Simulation summary

Hf1 O8 Zr3 [Pm-3m] / MACE-MPA-0 (machine-learned potential) / E_f -3.50 eV per atom
Co1 Mn3 Ni2 P3 [Amm2] / PBEsol (remark: doubtful: it includes the strain energy of another functional's geometry) / E_f -0.64 eV per atom